Calculated properties

At the transition-state theory on rev-vdW-DF2//r²SCAN+rVV10 level, the reaction [C4H10O3P]H* + Hf(NMe2)4 → [C4H10O3P]Hf(NMe2)3* + HNMe2 (Hf(NMe2)4 = tetrakis(dimethylamido)hafnium) at a full inhibitor layer of butylphosphonic acid (bound by BuPO3H2 → PC4H10O3* + ½ H2; 5.4 per nm²) on bare W(110) (1.48 nm² cell, gas at 10 Pa) (remark: not checked against measurements; from a constrained structure, not a true saddle; with estimated vibrations) shows an Arrhenius activation energy of the reaction from the adsorbed state at 250 °C of 5.16 eV, a log10 of the surface reaction rate constant relative to the adsorbed state, k in s⁻¹, T = 250 °C of -41.2 and a log10 of the reactive sticking probability at 250 °C of -55.3.

According to B3LYP-D4/C-PCM with 12 explicit outer waters, Al(C<sub>6</sub>H<sub>4</sub>NO<sub>2</sub>)(H<sub>2</sub>O)<sub>4</sub>²⁺ (aq) (octahedral, singlet, ligand bound by 1 carboxyl O and 1 ring N; ligand, in any protonation state: picolinate) has a mean coordination bond length ⟨Al–O(carboxyl)⟩ of 1.899 Å, a d<sub>av</sub>(Al–N_ring) of 2.033 Å, an average Al–O<sub>w</sub> bond distance of 1.898 Å, a n<sub>HB</sub> donated to outer-shell waters of 8 and a no. of H-bonds accepted from outer H₂O of 2.

According to rev-vdW-DF2 on r²SCAN+rVV10 geometries, one He atom in non-crystalline HfSiO<sub>4</sub> (energetically preferred site in one glass model, centered 3.36 Å from the nearest atom of the unperturbed network, closest approach He–O at 3.36 Å) (remark: not checked against measurements; a learned potential made the glass) has a ΔE<sub>sol</sub> (free gas → dissolved state, negative if exothermic) of -0.06 eV.

According to r²SCAN+rVV10, Sc,F-codoped polar orthorhombic Hf<sub>0.5</sub>Zr<sub>0.5</sub>O<sub>2</sub> (Pca2₁) with Sc on 6.25% of cation sites and F on 3.12% of anion sites (zero stress, single Hf<sub>15</sub>Zr<sub>15</sub>Sc<sub>2</sub>O<sub>62</sub>F<sub>2</sub> SQS, homogeneous polarization switching via Pbcm, O ions crossing the cation planes) (remark: this method missed its lab check; real films switch at far lower fields) has an E<sub>c</sub>,int from the path's maximum slope, forward direction of 15.0 MV/cm and an intrinsic coercive field from the maximum slope of the switching path, backward of 15.0 MV/cm.

At the ωB97M-V//ωB97X-D3(BJ) level, the gas-phase dissociation CoCl2(py)⁺ → CoCl2⁺ + pyridine (py: pyridine) (remark: not checked against measurements) shows a dissociation energy D_0 of 3.21 eV.

According to LAK, Al_N in the TiN(001)–m-ZrO<sub>2</sub>(010)–TiN(001) capacitor stack (interface 1, 2.4 Å from the electrode's outer plane, site bound to 5 Ti, 9.2×10¹³ /cm²) (remark: one site in one model; the defect moves or rebonds away from this site; includes another atom's leaving its site; includes a wider rearrangement of the stack; not checked against measurements) has a formation energy at the electrode's Fermi level (against fcc Al and N2 molecules) of 3.46 eV.

According to RPBE//rev-vdW-DF2, decomposition of surface-bound CHCHCHCHC to CHCHCHC* and CH* on Ru/Si-terminated CsCl-type RuSi (110) (remark: the surface itself rearranges) has an intrinsic activation energy of the surface step, from the adsorbed reactant of 1.35 eV.

At the HSE06 on r²SCAN+rVV10 geometries level, a parallel bilayer of PtSe2 on SnS2 in AbC BcA stacking (sites lettered from the bottom, anions in capitals, strained to a common lattice) (remark: not checked against measurements) shows a calculated E<sub>g</sub> of 1.08 eV.

According to RPBE on r²SCAN geometries, slip by 1/2[1-11] on (110) in Nb [Im-3m, No. 229] (2% in-plane biaxial compression) (remark: not checked against measurements) has an unstable stacking energy, atoms relaxed only perpendicular to the fault plane of 611 mJ/m².

At the HSE06 on r²SCAN geometries level, a Zn atom (bonded to 4 O; 3.58 Å from the defect) at an O vacancy holding one H (charge +1; as H on metal; the missing O was bonded to 1 In, 1 Ga and 1 Zn; nearest metals Ga at 1.8 Å, In at 2.0 Å, Zn at 2.8 Å, In at 3.4 Å and Zn at 3.7 Å) in amorphous indium gallium zinc oxide with an atomic ratio of In:Ga:Zn = 5:1:6 (remark: such values missed their lab check; a learned potential made the glass) shows a C_Q (e²qQ/h) of ⁶⁷Zn of 18.8 MHz.

According to ωB97M-V//ωB97X-D3(BJ), the gas-phase dissociative electron attachment e⁻ + ZnMe(OSiH3) → ZnMe⁻ + SiH3O (remark: not checked against measurements) has a thermochemical reaction threshold ΔE(0 K) of 3.85 eV.

At the r²SCAN+rVV10 level, a tetragonal P4mm BaTiO<sub>3</sub>(001) ferroelectric capacitor with Pt(001) electrodes under short-circuit boundary conditions (17 cation planes thick, ending in TiO2, fcc Pt strained to fit the film, abrupt single-domain model, at the interface that the polarization points toward) (remark: not checked against measurements) shows a distance along the interface normal from the film's last cations to the 1st electrode layer of 2.01 Å, a buckling Δz of the first electrode plane of 0.00 Å, an areal charge density σ of the nearer electrode half from Bader analysis of -0.31 e/nm², an average net Bader charge of the outermost O in the film of -1.15 e and a maximum height of the film's O atoms above its outermost cation plane of -0.13 Å.